Simulation summary

Calculations on Ca3At2I4 (No. 2) with LDA+SOC (remark: doubtful: it includes the strain energy of another functional's geometry) yield an energy of formation of -1.71 eV/atom.
Calculations on Cu2SnCl6 (R3) with HSE06+D3(BJ) yield an energy of formation of -0.89 eV/atom.
With PBEsol, we obtain for HfGeO4 (No. 20) a density of 3.472 g/cm³, a mean distance to the nearest neighbour of 1.769 Å, a lattice constant a of 8.447 Å, a lattice constant b of 8.448 Å, a lattice constant c of 8.448 Å and a mean distance from the Hf site to its 4 nearest neighbours of 1.920 Å.
With r²SCAN, we obtain for In3GaP3As (No. 25) an energy of formation of -0.39 eV/atom.